Simulation summary

Compound	Symmetry	System	Theory	Remark	Result
Pt4Ag	R-3m	(10-11) surface, 7.2 Å film	r²SCAN	-	average nearest-neighbour interatomic distance 2.676 angstrom; film thickness (nucleus to nucleus) 5.970 angstrom; minimum interatomic distance 2.641 angstrom
Hf2CrN3	I4/mmm	(001) surface, 19.7 Å film	r²SCAN	-	average nearest-neighbour interatomic distance 2.117 angstrom; film thickness (nucleus to nucleus) 17.57 angstrom; minimum interatomic distance 2.016 angstrom
Li2EuGeS4	I-42m	(1 0 0) slab, 13.0 Å thick film	GGA-PBEsol	-	average nearest-neighbour interatomic distance 2.359 angstrom; film thickness (nucleus to nucleus) 12.51 angstrom; minimum interatomic distance 2.197 angstrom
Cd3ZnS2Se2	Amm2	(0 1 0) slab, 5.3 Å thick film	GGA-PBEsol	-	average nearest-neighbour interatomic distance 2.447 angstrom; film thickness (nucleus to nucleus) 4.823 angstrom; minimum interatomic distance 2.390 angstrom
MgIn3Sn2	-	(010)-oriented slab, about 14 Å thick, orientation given in the ordered crystal's axes, with gallium in place of the outermost tin	GGA-PBEsol	-	average nearest-neighbour interatomic distance 3.096 angstrom; thickness excluding van der Waals radii 11.69 angstrom; first-neighbor distance from a substitutional site to the film's host atoms 2.949 angstrom
K3OBr	P4/mbm	(1 0 0) slab, 7.3 Å thick film	HSE	-	average nearest-neighbour interatomic distance 2.635 angstrom; film thickness (nucleus to nucleus) 6.143 angstrom; minimum interatomic distance 2.380 angstrom
HfPtCuIn	F-43m	(110) surface, 4.6 Å film	r²SCAN	-	average nearest-neighbour interatomic distance 2.725 angstrom; film thickness (nucleus to nucleus) 3.034 angstrom; minimum interatomic distance 2.628 angstrom
BaMgAsF	-	(100) film, about 11 Å thick (on the ordered crystal's own axes), with P for the outermost As	GGA-PBEsol	-	average nearest-neighbour interatomic distance 2.549 angstrom; thickness excluding van der Waals radii 8.581 angstrom; first-neighbor distance from a substitutional site to the film's host atoms 2.459 angstrom
Ir2CoPt	P4mm	(1 1 0) slab, 5.7 Å thick film	GGA-PBEsol	-	average nearest-neighbour interatomic distance 2.549 angstrom; film thickness (nucleus to nucleus) 3.777 angstrom; minimum interatomic distance 2.461 angstrom
Au2InSn	-	(100)-oriented slab, t_film ≈ 8 Å, surface ∥ parent {11-20}_hex, Ag replacing the outermost In	GGA-PBEsol	-	average nearest-neighbour interatomic distance 2.764 angstrom; thickness excluding van der Waals radii 7.020 angstrom; first-neighbor distance from a substitutional site to the film's host atoms 2.762 angstrom
NpPd2Si2	I4/mmm	(1 0 0) slab, 4.0 Å thick film	GGA-PBEsol	not the ground state	average nearest-neighbour interatomic distance 2.486 angstrom; film thickness (nucleus to nucleus) 2.246 angstrom; minimum interatomic distance 2.377 angstrom
BeCN2	-	(100)-oriented slab, about 9 Å thick, orientation given in the ordered crystal's axes, with silicon in place of the outermost carbon	GGA-PBEsol	-	average nearest-neighbour interatomic distance 1.426 angstrom; thickness excluding van der Waals radii 8.591 angstrom; first-neighbor distance from a substitutional site to the film's host atoms 1.568 angstrom
Ba2Sr6Ca	C2/m	(1 0 0) slab, 18.7 Å thick film	r²SCAN	-	average nearest-neighbour interatomic distance 4.190 angstrom; film thickness (nucleus to nucleus) 17.50 angstrom; minimum interatomic distance 4.096 angstrom
La5Ga2	Ibam	(0 1 0) slab, 15.0 Å thick film	r²SCAN	-	average nearest-neighbour interatomic distance 3.160 angstrom; film thickness (nucleus to nucleus) 14.51 angstrom; minimum interatomic distance 3.078 angstrom
Sc6Cu5Zn	Cmmm	(0 1 0) slab, 6.8 Å thick film	r²SCAN	-	average nearest-neighbour interatomic distance 2.730 angstrom; film thickness (nucleus to nucleus) 4.634 angstrom; minimum interatomic distance 2.644 angstrom
GaMoO4F	P4/nmm	(1 0 0) slab, 6.8 Å thick film	GGA-PBEsol	-	average nearest-neighbour interatomic distance 1.804 angstrom; film thickness (nucleus to nucleus) 6.505 angstrom; minimum interatomic distance 1.685 angstrom
Pd3Au2In2Sn	R3m	(11-20) slab, 8.8 Å thick film	GGA-PBEsol	-	average nearest-neighbour interatomic distance 2.658 angstrom; film thickness (nucleus to nucleus) 7.950 angstrom; minimum interatomic distance 2.572 angstrom
Mg2BN2Br	C2/c	(0 0 1) slab, 12.2 Å thick film	HSE	-	average nearest-neighbour interatomic distance 1.776 angstrom; film thickness (nucleus to nucleus) 10.33 angstrom; minimum interatomic distance 1.311 angstrom
Pt4AgZn5	P4/mmm	(1 0 1) slab, 8.4 Å thick film	r²SCAN	-	average nearest-neighbour interatomic distance 2.586 angstrom; film thickness (nucleus to nucleus) 7.615 angstrom; minimum interatomic distance 2.532 angstrom
Zn2STe	R3m	(11-20) slab, 4.0 Å thick film	r²SCAN	-	average nearest-neighbour interatomic distance 2.337 angstrom; film thickness (nucleus to nucleus) 2.853 angstrom; minimum interatomic distance 2.254 angstrom
SrLaPt2P2	P-3m1	(11-20) slab, 8.3 Å thick film	r²SCAN	-	average nearest-neighbour interatomic distance 2.580 angstrom; film thickness (nucleus to nucleus) 6.391 angstrom; minimum interatomic distance 2.322 angstrom
Y2NiAl4Si2	I4/mmm	(0 0 1) slab, 9.5 Å thick film	r²SCAN	-	average nearest-neighbour interatomic distance 2.608 angstrom; film thickness (nucleus to nucleus) 6.928 angstrom; minimum interatomic distance 2.426 angstrom
AgInSe2	P3m1	(11-20) surface, 4.3 Å film	r²SCAN	-	average nearest-neighbour interatomic distance 2.525 angstrom; film thickness (nucleus to nucleus) 3.164 angstrom; minimum interatomic distance 2.507 angstrom
TiPt2CuAl2	P2/m	(1 1 0) slab, 3.8 Å thick film	r²SCAN	-	average nearest-neighbour interatomic distance 2.408 angstrom; film thickness (nucleus to nucleus) 2.431 angstrom; minimum interatomic distance 2.366 angstrom
Zr2N2O	I4/mmm	(1 0 1) slab, 3.8 Å thick film	HSE	-	average nearest-neighbour interatomic distance 1.988 angstrom; film thickness (nucleus to nucleus) 1.850 angstrom; minimum interatomic distance 1.971 angstrom
Hf4SnC2Se	P-6m2	(11-20) slab, 6.7 Å thick film	r²SCAN	-	average nearest-neighbour interatomic distance 2.353 angstrom; film thickness (nucleus to nucleus) 5.933 angstrom; minimum interatomic distance 2.157 angstrom
InGeS3	C2/m	two-dimensional (2D) nanosheet, 2 monolayers	r2SCAN+D3(BJ)	-	average nearest-neighbour interatomic distance 2.311 angstrom; thickness excluding van der Waals radii 18.76 angstrom; average layer spacing d_avg 10.17 angstrom
YIrSi3	I4mm	(100) surface, 8.3 Å film	r²SCAN	-	average nearest-neighbour interatomic distance 2.469 angstrom; film thickness (nucleus to nucleus) 6.426 angstrom; minimum interatomic distance 2.277 angstrom
SrMgSn	Pnma	(1 0 0) slab, 12.1 Å thick film	r²SCAN	-	average nearest-neighbour interatomic distance 3.043 angstrom; film thickness (nucleus to nucleus) 11.51 angstrom; minimum interatomic distance 2.776 angstrom
Pt2Ni8Ga	C2/m	(1 1 0) slab, 3.5 Å thick film	r²SCAN	-	average nearest-neighbour interatomic distance 2.370 angstrom; film thickness (nucleus to nucleus) 2.539 angstrom; minimum interatomic distance 2.319 angstrom
Ta6Zn7	R-3m	(10-11) slab, 12.8 Å thick film	r²SCAN	-	average nearest-neighbour interatomic distance 2.593 angstrom; film thickness (nucleus to nucleus) 12.34 angstrom; minimum interatomic distance 2.448 angstrom
MgCuP	P-62m	(10-10) slab, 10.9 Å thick film	r²SCAN	-	average nearest-neighbour interatomic distance 2.427 angstrom; film thickness (nucleus to nucleus) 9.720 angstrom; minimum interatomic distance 2.327 angstrom